According to r2SCAN+rVV10, zirconium(IV) sulfide [P-3m1, #164] (1T, shear along [-1100] on (0001), with the other stress components fully relaxed) (remark: the indices depend on the axes' setting, which may be turned 180° about c from the usual one) has a true shear stress (at 1.4% shear strain) of 0.14 GPa, a true shear stress (at 3.5% shear strain) of 0.37 GPa, a true shear stress (at 7% shear strain) of 0.70 GPa, a true shear stress (at 10.5% shear strain) of 0.87 GPa, a true shear stress (at 12.2% shear strain) of 0.89 GPa and a true shear stress (at 14% shear strain) of 0.88 GPa.
According to RPBE, rhodium metal [Fm-3m, #225] ((001)[110] shear loading, all other σij = 0) has a true shear stress (at 1.4% shear strain) of 2.45 GPa, a true shear stress (at 3.5% shear strain) of 6.05 GPa, a true shear stress (at 7% shear strain) of 11.6 GPa and a true shear stress (at 10.5% shear strain) of 16.1 GPa.
At the DFT-PBEsol level, platinum dialuminide [Fm-3m, #225] (CaF2-type, under pure shear stress on (111) along [1-10]) shows a true shear stress (at 1.4% shear strain) of 0.53 GPa, a true shear stress (at 3.5% shear strain) of 1.30 GPa, a true shear stress (at 7% shear strain) of 2.36 GPa and a true shear stress (at 8.8% shear strain) of 2.67 GPa.
At the r2SCAN+rVV10 level, SnS2 [P-3m1] (1T polytype, in shear on (0001) along [1-100], other stresses relaxed) (remark: the indices depend on the axes' setting, which may be turned 180° about c from the usual one) shows a true shear stress (at 8.6% shear strain) of 0.37 GPa, a true shear stress (at 9.2% shear strain) of 0.36 GPa, a true shear stress (at 10.5% shear strain) of 0.35 GPa and a true shear stress (at 14% shear strain) of 0.25 GPa.
According to DFT-PBEsol, niobium disilicide [P6222, #180] (C40, [01-10](0001) shear, all other σij = 0) has a true shear stress (at 19.9% shear strain) of 21.9 GPa, a true shear stress (at 20.5% shear strain) of 21.9 GPa, a true shear stress (at 21% shear strain) of 21.9 GPa, a true shear stress (at 21.9% shear strain) of 21.3 GPa, a true shear stress (at 22.8% shear strain) of 20.1 GPa and a true shear stress (at 24.5% shear strain) of 18.5 GPa.
According to RPBE, magnesium fluoride [P42/mnm, #136] (rutile-type structure, shear on (010) along [001], other stresses relaxed) has a true shear stress (at 21% shear strain) of 8.73 GPa, a true shear stress (at 24.5% shear strain) of 9.72 GPa, a true shear stress (at 28% shear strain) of 10.5 GPa, a true shear stress (at 31.5% shear strain) of 11.1 GPa, a true shear stress (at 33.3% shear strain) of 11.2 GPa and a true shear stress (at 35% shear strain) of 11.1 GPa.
At the DFT-r2SCAN level, V2AlC [P63/mmc] (MAX-phase structure, in shear on (0001) along [2-1-10], other stresses relaxed) shows a true shear stress (at 1.4% shear strain) of 2.24 GPa, a true shear stress (at 3.5% shear strain) of 5.49 GPa, a true shear stress (at 7% shear strain) of 10.4 GPa, a true shear stress (at 10.5% shear strain) of 14.2 GPa, a true shear stress (at 12.2% shear strain) of 15.4 GPa and a true shear stress (at 14% shear strain) of 16.0 GPa.
According to DFT-r2SCAN, cadmium telluride [F-43m, #216] ((110)[001] shear loading, all other σij = 0) has a true shear stress (at 1.4% shear strain) of 0.28 GPa, a true shear stress (at 3.5% shear strain) of 0.70 GPa, a true shear stress (at 7% shear strain) of 1.41 GPa, a true shear stress (at 10.5% shear strain) of 2.12 GPa, a true shear stress (at 14% shear strain) of 2.83 GPa and a true shear stress (at 17.5% shear strain) of 3.55 GPa.
According to DFT-r2SCAN, BTO [P4mm, #99] (tetragonal perovskite, sheared along [100] on the (011) plane, otherwise stress-free) (remark: in r2SCAN the structure is unstable, or nearly so, even before it's strained) has a true shear stress (at 1.4% shear strain) of 0.97 GPa, a true shear stress (at 1.92% shear strain) of 1.56 GPa, a true shear stress (at 2.4% shear strain) of 2.15 GPa, a true shear stress (at 3.5% shear strain) of 3.30 GPa, a true shear stress (at 7% shear strain) of 6.93 GPa and a true shear stress (at 10.5% shear strain) of 10.1 GPa.
At the RPBE level, aluminum arsenide [F-43m, #216] ((110)[001] shear loading, all other σij = 0) shows a true shear stress (at 1.4% shear strain) of 0.71 GPa, a true shear stress (at 3.5% shear strain) of 1.77 GPa, a true shear stress (at 7% shear strain) of 3.54 GPa, a true shear stress (at 10.5% shear strain) of 5.30 GPa, a true shear stress (at 14% shear strain) of 7.03 GPa and a true shear stress (at 17.5% shear strain) of 8.72 GPa.
According to DFT-PBEsol, scandium trialuminide [Pm-3m, #221] (L1₂ structure, shear on (110) along [001], all other stresses relaxed) (remark: past the first instability in r2SCAN) has a true shear stress (at 24.5% shear strain) of 14.6 GPa, a true shear stress (at 28% shear strain) of 15.9 GPa, a true shear stress (at 31.5% shear strain) of 16.8 GPa, a true shear stress (at 35% shear strain) of 17.4 GPa, a true shear stress (at 36.8% shear strain) of 17.5 GPa and a true shear stress (at 37.6% shear strain) of 17.5 GPa.